Simulation summary

An O atom (bonded to 4 In; 2.72 Å from the defect) at an O vacancy (charge 0; the missing O was bonded to 4 In; nearest metals In at 1.6 Å, In at 1.8 Å, In at 2.4 Å, In at 2.5 Å and In at 3.7 Å) in amorphous In2O3 was studied in LAK on r2SCAN geometries (remark: such values missed their lab check; a learned potential made the glass), where its C_Q(¹⁷O) equals -3.86 MHz.

An O atom (bonded to 4 Ga; 3.84 Å from the defect) at interstitial H (charge +1; as a hydroxyl; nearest metals Ga at 2.4 Å, Ga at 2.5 Å, In at 2.7 Å, Ga at 2.8 Å and Ga at 3.0 Å) in amorphous In-Ga oxide (In:Ga = 1:5) was studied in LAK on r2SCAN geometries (remark: such values missed their lab check; a learned potential made the glass), where its C_Q(¹⁷O) equals 3.01 MHz.

Within HSE06 on r2SCAN geometries, an O atom (neighbours Zn at 1.96 Å (which has 4 O), In at 2.17 Å (4 O), In at 2.18 Å (6 O), In at 2.22 Å (5 O); 2.86 Å from the defect) at an O vacancy holding one H (charge +1; as H on metal; the missing O was bonded to 2 In and 2 Zn; nearest metals Zn at 1.9 Å, In at 2.1 Å, In at 2.5 Å, Zn at 3.0 Å and Ga at 3.4 Å) in amorphous In-Ga-Zn oxide (In:Ga:Zn = 1:1:2) (remark: such values missed their lab check; a learned potential made the glass) is found to have a C_Q(¹⁷O) of 1.82 MHz and a quadrupolar asymmetry parameter ηQ of 0.78.

Within r²SCAN, an O atom (of a hydroxyl; neighbours Zn at 2.02 Å (which has 4 O), In at 2.13 Å (5 O), In at 2.38 Å (5 O); H at 0.970 Å; 0.97 Å from the defect) at interstitial H (charge +1; as a hydroxyl; nearest metals Zn at 2.5 Å, In at 2.5 Å, Zn at 2.7 Å, In at 2.8 Å and Ga at 3.5 Å) in amorphous In-Ga-Zn oxide (In:Ga:Zn = 3:1:2) (remark: such values missed their lab check; a learned potential made the glass; includes a lasting rearrangement of the glass) is found to have a C_Q(¹⁷O) of -6.02 MHz and a quadrupolar asymmetry parameter ηQ of 0.59.

Within r²SCAN, an O atom (bonded to 2 In and 2 Zn; 2.97 Å from the defect) at an O vacancy holding one H (charge +1; as H on metal; the missing O was bonded to 2 In and 2 Zn; nearest metals In at 2.1 Å, Zn at 2.2 Å, In at 2.5 Å, Zn at 2.7 Å and Zn at 2.7 Å) in amorphous indium-zinc oxide (1:3 In:Zn) (remark: such values missed their lab check; a learned potential made the glass) is found to have a C_Q(¹⁷O) of 1.92 MHz and a quadrupolar asymmetry parameter ηQ of 0.84.

Within LAK on r2SCAN geometries, an O atom (bonded to 1 In and 3 Zn at 1.99 to 2.17 Å) in amorphous indium gallium zinc oxide with an atomic ratio of In:Ga:Zn = 2:1:3 (sample 2, generated by quenching, no defect introduced) (remark: such values missed their lab check; a learned potential made the glass) is found to have a C_Q(¹⁷O) of 2.93 MHz.

An O atom (bonded to 3 In; 2.70 Å from the defect) (the lower in coupling of 2 such) at an O vacancy (charge 0; the missing O was bonded to 3 In; nearest metals In at 1.8 Å, In at 2.3 Å, In at 2.3 Å, In at 3.1 Å and In at 3.6 Å) in amorphous indium gallium zinc oxide with an atomic ratio of In:Ga:Zn = 10:1:1 was studied in LAK on r2SCAN geometries (remark: such values missed their lab check; a learned potential made the glass; it may ionize in a larger cell), where its C_Q(¹⁷O) equals 4.46 MHz.

An O atom (bonded to 3 In; to 3 In and 1 Ga without the defect; 2.94 Å from the defect) at an O vacancy (charge +2; the missing O was bonded to 2 In and 1 Ga; nearest metals In at 2.5 Å, Ga at 3.0 Å, In at 3.0 Å, Zn at 3.1 Å and In at 3.3 Å) in amorphous InGaZnO4 of low density (5.53 g/cm³) was studied in HSE06 on r2SCAN geometries (remark: such values missed their lab check; a learned potential made the glass), where its C_Q(¹⁷O) equals -4.12 MHz.

Within LAK on r2SCAN geometries, an O atom (bonded to 2 In and 2 Zn; 2.98 Å from the defect) at interstitial H (charge +1; as a hydroxyl; nearest metals Zn at 2.3 Å, In at 2.4 Å, Ga at 2.5 Å, Zn at 2.7 Å and In at 3.0 Å) in amorphous In-Ga-Zn oxide (In:Ga:Zn = 4:2:3) (remark: such values missed their lab check; a learned potential made the glass; includes a lasting rearrangement of the glass) is found to have a C_Q(¹⁷O) of -2.12 MHz.

An O atom (bonded to 1 In and 3 Zn; 3.54 Å from the defect) at an O vacancy (charge +2; the missing O was bonded to 2 In and 1 Zn; nearest metals Zn at 2.1 Å, In at 2.4 Å, In at 2.4 Å, Zn at 3.0 Å and In at 3.3 Å) in amorphous indium gallium zinc oxide with an atomic ratio of In:Ga:Zn = 5:1:6 was studied in HSE06 on r2SCAN geometries (remark: such values missed their lab check; a learned potential made the glass; includes a lasting rearrangement of the glass; the sign means little, as η is near 1), where its C_Q(¹⁷O) equals -2.20 MHz.

Within LAK on r2SCAN geometries, an O atom (bonded to 1 In and 3 Zn at 1.91 to 2.18 Å) in amorphous In-Ga-Zn oxide (In:Ga:Zn = 1:1:4) (defect-free, quenched sample 3) (remark: such values missed their lab check; a learned potential made the glass) is found to have a C_Q(¹⁷O) of 1.93 MHz.

An O atom (bonded to 3 Ga; 3.04 Å from the defect) at interstitial H (charge -1; as a hydroxyl; nearest metals Ga at 2.4 Å, Ga at 2.7 Å, Ga at 2.8 Å, Ga at 2.9 Å and Ga at 3.1 Å) in amorphous Ga2O3 was studied in r²SCAN (remark: such values missed their lab check; a learned potential made the glass; metals trap two of the electrons, and in HSE06 such forms are almost never as stable as charge +1), where its C_Q(¹⁷O) equals 5.11 MHz and its quadrupolar asymmetry parameter ηQ equals 0.55.

Within r2SCAN with semicore states, an O atom (bonded to 3 In and 1 Zn at 2.00 to 2.32 Å) in amorphous indium gallium zinc oxide with an atomic ratio of In:Ga:Zn = 2:1:1 (sample 6, generated by quenching, no defect introduced) (remark: such values missed their lab check; a learned potential made the glass) is found to have a C_Q(¹⁷O) of -3.06 MHz.

An O atom (bonded to 2 Ga and 2 Zn at 1.87 to 2.47 Å) in amorphous gallium-zinc oxide (5:1 Ga:Zn) (sample 1, generated by quenching, no defect introduced) was studied in HSE06 on r2SCAN geometries (remark: such values missed their lab check; a learned potential made the glass), where its C_Q(¹⁷O) equals -4.78 MHz.

Within LAK on r2SCAN geometries, an O atom (bonded to 2 In and 1 Zn at 1.91 to 2.09 Å) in amorphous In-Ga-Zn oxide (In:Ga:Zn = 1:2:1) (defect-free, quenched sample 4) (remark: such values missed their lab check; a learned potential made the glass) is found to have a C_Q(¹⁷O) of 5.31 MHz.

An O atom (bonded to 1 In and 2 Ga; to 2 In and 1 Ga without the defect; 3.07 Å from the defect) at interstitial H (charge -1; as a hydroxyl; nearest metals Ga at 2.5 Å, In at 2.7 Å, Ga at 3.2 Å, In at 3.2 Å and Ga at 3.5 Å) in amorphous indium gallium zinc oxide with an atomic ratio of In:Ga:Zn = 2:2:1 was studied in LAK on r2SCAN geometries (remark: such values missed their lab check; a learned potential made the glass; it may ionize in a larger cell; metals trap two of the electrons, and in HSE06 such forms are almost never as stable as charge +1; includes a lasting rearrangement of the glass), where its C_Q(¹⁷O) equals 3.96 MHz.

An O atom (bonded to 3 In; 3.30 Å from the defect) at interstitial H (charge -1; as H on metal; nearest metals In at 1.7 Å, In at 2.0 Å, Ga at 3.2 Å, Ga at 3.5 Å and In at 3.5 Å) in amorphous indium-gallium oxide (1:1 In:Ga) was studied in LAK on r2SCAN geometries (remark: such values missed their lab check; a learned potential made the glass; usually not the lowest form at this charge; includes a lasting rearrangement of the glass), where its C_Q(¹⁷O) equals 3.98 MHz.

An O atom (bonded to 3 In; 3.98 Å from the defect) at an O vacancy (charge 0; the missing O was bonded to 3 In and 1 Ga; nearest metals Ga at 1.8 Å, In at 2.0 Å, In at 2.4 Å, In at 2.5 Å and Ga at 3.5 Å) in amorphous indium gallium zinc oxide with an atomic ratio of In:Ga:Zn = 2:1:2 was studied in HSE06 on r2SCAN geometries (remark: such values missed their lab check; a learned potential made the glass), where its C_Q(¹⁷O) equals 6.36 MHz.

Within LAK on r2SCAN geometries, an O atom (bonded to 2 In and 1 Ga at 1.84 to 2.19 Å) in amorphous indium gallium zinc oxide with an atomic ratio of In:Ga:Zn = 1:3:2 (sample 4, generated by quenching, no defect introduced) (remark: such values missed their lab check; a learned potential made the glass) is found to have a C_Q(¹⁷O) of 4.65 MHz.

An O atom (bonded to 2 In and 1 Zn; 3.71 Å from the defect) at an O vacancy holding one H (charge +1; as H on metal; the missing O was bonded to 2 In and 1 Zn; nearest metals In at 1.9 Å, In at 2.2 Å, Zn at 3.0 Å, Ga at 3.2 Å and In at 3.7 Å) in amorphous indium gallium zinc oxide with an atomic ratio of In:Ga:Zn = 3:1:1 was studied in HSE06 on r2SCAN geometries (remark: such values missed their lab check; a learned potential made the glass; includes a lasting rearrangement of the glass), where its C_Q(¹⁷O) equals 4.63 MHz.